Computed values

1. GeSi2N4 [P21/m], neutral N vacancy (site 1 of 4), 28-atom cell: RPBE (remark: doubtful) net spin moment of the cell 0.500 μB, largest spin moment on one atom 0.228 μB
2. Ni7Pt5Fe4 [Cmm2, No. 35], iridium incorporated on the platinum sublattice (Ir_Pt) (site 4 of 4), doped with 20% iridium: DFT-PBEsol (remark: doubtful) net spin moment of the cell 18.65 μB
3. Cd6S3SeTe2 [P3m1], In substituting for Cd (site 6 of 6), 1 in 18: revPBE (remark: doubtful) net spin moment of the cell 0.438 μB, largest spin moment on one atom 0.081 μB
4. ordered MgTe0.25Se0.75 [P-43m, No. 215], arsenic incorporated on the selenium sublattice (As_Se), 1 in every 12 substituted: TPSS net spin moment of the cell 1 μB, largest spin moment on one atom 0.270 μB
5. Li4Nb3Mn3Te2O16 [Cm], neutral Mn-on-Li antisite (site 4 of 4), 28-atom cell: DFT-r2SCAN (remark: not the ground state) net spin moment of the cell 20 μB, largest spin moment on one atom 4.099 μB
6. KNaVF6 [F-43m], Ta substituting for V, 1 in 4: DFT-PBEsol net spin moment of the cell 4.001 μB, largest spin moment on one atom 1.254 μB
7. Y4Sb2S3 [P-6m2, No. 187], germanium incorporated on the antimony sublattice (Ge_Sb) (site 1 of 2), doped with 25% germanium: DFT-r2SCAN (remark: doubtful) net spin moment of the cell 0.185 μB, largest spin moment on one atom 0.039 μB
8. TiZrBa2O6 [Fm-3m, No. 225], neutral vacant titanium site (Va_Ti), 40-atom host supercell: r2SCAN+rVV10 (remark: doubtful: the moment doesn't fit the electron count, so bands are partly filled on this k-mesh) net spin moment of the cell 3.343 μB, largest spin moment on one atom 0.461 μB
9. PdCaBr6 [R-3, No. 148], iridium incorporated on the palladium sublattice (Ir_Pd), 1 in every 4 substituted: DFT-r2SCAN net spin moment of the cell 1 μB, largest spin moment on one atom 0.530 μB
10. Mo3WSe2Te6 [P-6m2, No. 187], bromine incorporated on the selenium sublattice (Br_Se), 1 in every 6 substituted: vdW-DF-cx (remark: doubtful) net spin moment of the cell 0.091 μB, largest spin moment on one atom 0.022 μB
11. In3PAs2 [I-4m2, No. 119], neutral native arsenic interstitial (As_i), (001)-oriented, in-plane biaxial strain of -1.5%, supercell size 30 atoms: DFT-HSE06 (remark: doubtful) net spin moment of the cell 1 μB
12. Al2BiYO6 [R32, No. 155], strontium incorporated on the yttrium sublattice (Sr_Y), 1 in every 4 substituted: DFT-PBE (remark: doubtful) net spin moment of the cell 0.434 μB, largest spin moment on one atom 0.038 μB
13. FeGa [Pm-3m], Pb substituting for Ga, 1 in 16: DFT-PBEsol (remark: doubtful) net spin moment of the cell 9.182 μB
14. SnOS [P213, No. 198], scandium incorporated on the tin sublattice (Sc_Sn), 1 in every 8 substituted: DFT-PBEsol net spin moment of the cell 0.923 μB, largest spin moment on one atom 0.066 μB
15. BiInBr6, neutral Bi vacancy in a sheet, under +2.4% of biaxial strain in its plane, 32-atom cell: DFT-PBEsol net spin moment of the cell 3 μB, largest spin moment on one atom 0.366 μB
16. Si6CGe5 [Pmm2], In substituting for Si (site 2 of 4), 1 in 12: HSEsol (remark: doubtful) net spin moment of the cell 0.000 μB, largest spin moment on one atom 0.000 μB
17. LiSbSn2O6 [R3, No. 146], neutral vacant tin site (Va_Sn) (site 1 of 2), 30-atom host supercell: DFT-HSE06 (remark: doubtful) net spin moment of the cell 0.500 μB, largest spin moment on one atom 0.086 μB
18. beta-Ge3N4 [P63/m], C substituting for N (site 2 of 2), 1 in 16: DFT (LDA) net spin moment of the cell 1 μB, largest spin moment on one atom 0.783 μB
19. AlGaSc2O6 [R3, No. 146], tin incorporated on the gallium sublattice (Sn_Ga), 1 in every 4 substituted: optB86b-vdW net spin moment of the cell 0.999 μB, largest spin moment on one atom 0.331 μB
20. NbTaO5 [Pm, No. 6], nitrogen incorporated on the oxygen sublattice (N_O) (site 3 of 5), doped with 20% nitrogen: rSCAN net spin moment of the cell 1 μB, largest spin moment on one atom 0.269 μB
21. Ga4Al2As5Sb [P3m1], neutral As-on-Ga antisite (site 4 of 4), 36-atom cell: DFT (LDA) net spin moment of the cell 0.000 μB, largest spin moment on one atom 0.000 μB
22. ZnTe, neutral interstitial hydrogen atom (H_i), 32-atom host supercell: DFT (LDA) (remark: doubtful) net spin moment of the cell 0.342 μB, largest spin moment on one atom 0.056 μB
23. ilmenite TiNiO3 [R-3, No. 148], iron incorporated on the nickel sublattice (Fe_Ni), doped with 12.5% iron: LDA+U (remark: not the ground state) net spin moment of the cell 18 μB, largest spin moment on one atom 3.342 μB
24. Li2ZnGeO4 [Pc], N substituting for O (site 3 of 4), 12.5% N: DFT-PBEsol net spin moment of the cell 1 μB, largest spin moment on one atom 0.525 μB
25. ZnCdSSe [R3m, No. 160], neutral vacant zinc site (Va_Zn), 28-atom host supercell: DFT (LDA) net spin moment of the cell 0.000 μB, largest spin moment on one atom 0.000 μB
26. PbGe2SiO8 [C2], N substituting for O (site 4 of 4), 12.5% N: RPBE net spin moment of the cell 1 μB, largest spin moment on one atom 0.633 μB
27. Se [P3121], Cl substituting for Se, under -0.8% of biaxial strain in the (0001) plane, 1 in 27: DFT-PBE (remark: doubtful) net spin moment of the cell 0.228 μB, largest spin moment on one atom 0.038 μB
28. MnAl2Te4 [Fmm2], Cr substituting for Mn, 1 in 4: DFT-PBEsol net spin moment of the cell 1 μB, largest spin moment on one atom 4.096 μB
29. alpha-quartz SiO2 [P3121], B substituting for Si, 1 in 9: DFT-r2SCAN net spin moment of the cell 1 μB, largest spin moment on one atom 0.260 μB
30. ordered Na0.25Li0.75H [Pm-3m, No. 221], neutral vacant lithium site (Va_Li), 32-atom host supercell: DFT-r2SCAN (remark: doubtful: the moment doesn't fit the electron count, so bands are partly filled on this k-mesh) net spin moment of the cell 0.891 μB, largest spin moment on one atom 0.066 μB
31. Si3CO8 [C2, No. 5], aluminum incorporated on the silicon sublattice (Al_Si) (site 2 of 2), 1 in every 12 substituted: DFT-PBEsol net spin moment of the cell 0.955 μB, largest spin moment on one atom 0.144 μB
32. Al4N3P [Pm, No. 6], neutral vacant aluminum site (Va_Al) (site 3 of 4), +1.5% biaxial epitaxial strain on (001) (ordered-phase indexing), 32-atom simulation cell: DFT (LDA) (remark: doubtful: the moment doesn't fit the electron count, so bands are partly filled on this k-mesh) net spin moment of the cell 0.777 μB, largest spin moment on one atom 0.119 μB